1. PtSnMoSe$_6$ (platinum tin molybdenum selenide) [R3]: rev-vdW-DF2 a-axis lattice constant 6.640 Å, unit-cell edge length c 16.39 Å, theoretical density 7.034 g/cm^3, average nearest-neighbor distance 2.556 Å, mean layer spacing 5.463 Å
2. CdI2-type HfSe$_2$: r2SCAN+D3(BJ) a-axis lattice constant 3.744 Å, unit-cell edge length c 6.198 Å, theoretical density 7.424 g/cm^3, average nearest-neighbor distance 2.662 Å, mean layer spacing 6.199 Å [experiment: a = 3.744 Å (CdI2 type), density = 7.46 g/cm³]
3. InGa$_3$Al$_2$N$_6$ (indium gallium aluminum nitride) [Cm], Mn substitutional on Al ($\mathrm{Mn_{Al}}$) (site 1 of 2), 25% Mn substitution: r²SCAN a-axis lattice constant 11.94 Å, unit-cell parameter b 3.241 Å, unit-cell edge length c 7.580 Å, mean dopant-site bond length (CN = 4) 1.993 Å, relative variation of the volume per atom 1.067 %
4. CoPdAs (cobalt palladium arsenide) [Pnma]: PBE a-axis lattice constant 6.517 Å, unit-cell parameter b 3.687 Å, unit-cell edge length c 6.922 Å, theoretical density 9.596 g/cm^3, average nearest-neighbor distance 2.394 Å, shortest interatomic distance d$_{min}$ 2.307 Å
5. ordered Sn$_{0.8}$Ge$_{0.2}$Se$_{0.2}$Te$_{0.8}$ [Cm]: PBEsol a-axis lattice constant 7.519 Å, unit-cell parameter b 4.340 Å, unit-cell edge length c 18.02 Å
6. Bi$_2$InSbTe$_6$, Sn substitutional on Bi ($\mathrm{Sn_{Bi}}$) (site 1 of 2) in a sheet, 1 of 4 replaced: r²SCAN a-axis lattice constant 4.334 Å, unit-cell parameter b 7.512 Å, geometric thickness (center to center of the outermost atoms) 7.356 Å, mean dopant-site bond length (CN = 6) 3.086 Å, change in the in-plane area per atom -0.693 %
7. ordered Hf$_{0.8}$Zr$_{0.2}$Se$_2$ [P-3m1], Sb substitutional on Se ($\mathrm{Sb_{Se}}$) (site 3 of 5), 10% Sb substitution: r2SCAN+D3(BJ) a-axis lattice constant 3.728 Å, unit-cell edge length c 31.68 Å, mean dopant-site bond length (CN = 3) 3.014 Å, relative variation of the volume per atom 0.988 %
8. B$_2$PSb [P3m1]: PBE a-axis lattice constant 3.464 Å, unit-cell edge length c 5.764 Å, theoretical density 4.834 g/cm^3, average nearest-neighbor distance 2.048 Å, average distance between P and its 4 nearest neighbours 2.058 Å